| Crystal | Symmetry | System | Method | Remark | Result |
|---|---|---|---|---|---|
| non-crystalline In–Ga–Zn oxide with [In]:[Ga]:[Zn] = 1:3:2 | - | Ga atom (bonded to 5 O; 3.66 Å from the defect) at an O vacancy holding one H (charge -1; as H on metal; the missing O was bonded to 3 Ga and 1 Zn; nearest metals Ga at 2.0 Å, Ga at 2.2 Å, Ga at 2.4 Å, Zn at 2.4 Å and Ga at 3.0 Å) | DFT (r2SCAN) | not checked against measurements; a learned potential made the glass; it may ionize in a larger cell; metals trap two of the electrons, and in HSE06 such forms are almost never as stable as charge +1; includes a lasting rearrangement of the glass; without the cell's charged background, about 0.2 eV higher per unit of positive charge; with the core hole its sign may differ | initial-state chemical shift of the Ga 1s binding energy from its mean in the defect-free film -0.17 eV; initial-state Ga 1s core-level shift (CLS) from the same atom's binding energy in the pristine structure -0.21 eV |
| a-InGaZnO₄ at a low density of 4.75 g/cm³ | - | O atom (bonded to 2 In and 1 Zn; 2.39 Å from the defect) at interstitial H (charge -1; as a hydroxyl; nearest metals Zn at 2.4 Å, In at 2.7 Å, In at 2.8 Å, Zn at 2.9 Å and In at 2.9 Å) | DFT (r2SCAN) | such values missed their lab check; a learned potential made the glass; metals trap two of the electrons, and in HSE06 such forms are almost never as stable as charge +1; includes a lasting rearrangement of the glass | nuclear quadrupole coupling constant C_Q of ¹⁷O 5.86 MHz; EFG tensor asymmetry 0.56 |
| amorphous phase of Zr₂Al₂O₇ | - | one He atom, at one cell's bottleneck, in a ring of 2 Al, 2 Zr and 4 O atoms, centred 1.34 Å from the nearest atom of the undisturbed glass, closest contact He to Al 1.83 Å | r2SCAN+rVV10 | a learned potential made the glass; bonds of the glass change | hop length d over the migration barrier 4.2 Å; net displacement of the most displaced host atom in the barrier-crossing event 0.1 Å; energy barrier for that single jump from its higher-energy side at coarser settings 1.35 eV; energy barrier for that single jump from its lower-energy side at coarser settings 1.43 eV |
| Li/Ti co-substituted wurtzite AlN with cation-site fractions of 4.17% Li and 8.33% Ti | - | stress-free, one quasi-random Al42Ti4Li2N48 cell | hybrid DFT (HSE06) | the same calculation in r2SCAN+rVV10 missed its lab check | high-frequency dielectric constant perpendicular to the c axis 4.43; ion-clamped dielectric constant parallel to c 4.65 |
| threefold-coordinated Si atom bonded to two Si and one O, close to the HfSiO₄/Si(001) interface | - | 0.6 Å into the Si from interface 2, the lower (001) face of Si against HfSiO4, total charge 0, reaction: Si-H → bare Si + H in a nearby bond | RPBE + transition-state theory with a kT/h prefactor | one path at one site in one model; the same calculation in HSE06 missed its lab check | common logarithm of the forward rate coefficient in s⁻¹, with zero-point correction, at 125 °C -18.5; common logarithm of the forward rate coefficient in s⁻¹, with zero-point correction, at 400 °C -5.4 |
| amorphous phase of Si₂N₂O | - | one Ar atom, at one cell's lowest site, centred 3.21 Å from the nearest atom of the undisturbed glass, closest contact Ar to O 3.23 Å | r2SCAN+rVV10 | not checked against measurements; a learned potential made the glass | gas insertion energy E_ins (w.r.t. the free gas, negative for binding) -0.32 eV; vibrational zero-point contribution to the solution energy E_sol 0.01 eV |
| SiF₄ on Ir(211) | - | - | r2SCAN+rVV10//rev-vdW-DF2 | the same calculation in rev-vdW-DF2 missed its lab check on binding energies | adsorption free energy in the harmonic approximation at 200 °C and 10 Pa 0.70 eV; adsorption free energy in the harmonic approximation at 300 °C and 10 Pa 0.90 eV; adsorption free energy in the harmonic approximation at 400 °C and 10 Pa 1.11 eV |
| the gas-phase ion-pair formation e⁻ + Ru(CO)3(tBu-dad) → Ru(CO)2(tBu-dad)⁻ + CO⁺ + e⁻ | - | tBu-dad: 1,4-di-tert-butyl-1,4-diazabutadiene | PBE0-D3(BJ)//ωB97X-D3(BJ) | not checked against measurements | minimum energy thermochemically required for the reaction at 0 K 13.85 eV |
| alpha-quartz O₂Si | P3₂21 | complex of a fluorine interstitial and a tin atom occupying a silicon lattice site, charge 0, spin 1/2, about C1 symmetry, nucleus: O with 1 Si at 1.68 Å and 1 Sn at 2.07 Å, with the most spin | PBEsol on HSE06 geometries | HSE06, which gave the structure, may spread the hole too far | isotropic ¹⁷O hyperfine constant A_iso -28.5 MHz; anisotropic ¹⁷O hyperfine coupling constant b (A∥ = a + 2b) -94.9 MHz; electric quadrupole interaction constant eQV_zz/h of O-17 -7.76 MHz; spin density integrated over the atom's Voronoi cell 0.601 electrons |
| Nb_Zr in free-standing monolayer 1T-ZrS₂ | - | - | r2SCAN+rVV10 | such values missed their lab check | charge-state transition level (-1/-2) referenced to the VBM 1.90 eV; charge-state transition level (-1/-2) under the CBM -0.36 eV; ε(-1/-2) − E_vac -4.90 eV |
| RuO3 adsorbed on Ru(0001) | - | - | rev-vdW-DF2 | - | nearest-neighbor distance from adsorbate Ru to surface Ru 2.58 Å; shortest O-Ru distance (adsorbate O, surface Ru) 2.01 Å; internal Ru-O bond length of the adsorbate 1.81 Å |
| Si | - | complex of a cobalt interstitial and boron at a substitutional site, in its lowest form at each charge | hybrid DFT (HSE06) | - | P_min (q = 0), lowest principal value of the elastic dipole tensor Pij (P > 0 for expansion) -10.1 eV; intermediate eigenvalue of the elastic dipole tensor in charge state 0 (positive for lattice expansion) -6.8 eV; largest principal value of the elastic dipole tensor in charge state 0 (positive for lattice expansion) -6.8 eV |
| single gas-phase pair of neutral Li and Ge atoms | - | lowest electronic state found, relative to the separate atoms | scalar-relativistic r2SCAN | not checked against measurements | V(r = 0.07 Å) 11631.1 eV; V(r = 0.1 Å) 6807.2 eV; V(r = 0.125 Å) 4742.3 eV; V(r = 0.15 Å) 3448.0 eV; V(r = 0.2 Å) 1966.4 eV; V(r = 0.25 Å) 1209.6 eV |
| a-InGaO (In:Ga = 3:1) | - | In atom (bonded to 6 O; 2.88 Å from the defect) at an O vacancy holding two H (charge 0; as two H on metals; the missing O was bonded to 2 In and 2 Ga; nearest metals Ga at 2.1 Å, In at 2.1 Å, Ga at 2.2 Å, In at 2.5 Å and Ga at 3.3 Å) | DFT (r2SCAN) | such values missed their lab check, which had only other elements; a learned potential made the glass; the sign means little, as η is near 1 | C_Q(¹¹⁵In) -151 MHz; EFG tensor asymmetry 0.97 |
| reaction CH₃NC(CH₃)NCH* + O* → CH₃NC(CH₃)NC* + OH* on the Rh(111) surface | - | - | rev-vdW-DF2 | not checked against measurements | reaction energy for separately adsorbed reactants and products 0.07 eV |
| otherwise clean Si(001)-2×1, with one Ge atom in the nearest like top site that isn't bonded to the site | - | reaction H* + H* → H2(g) (recombinative desorption) at the two atoms of one dimer (Si-H and Si-H), 2.36 nm² cell | rev-vdW-DF2//r2SCAN+rVV10 | not checked against measurements | energy change of reaction, final state = separated products 1.79 eV; ΔEr to the adsorbed product state, prior to desorption 1.73 eV; energy required to desorb the gaseous product 0.07 eV |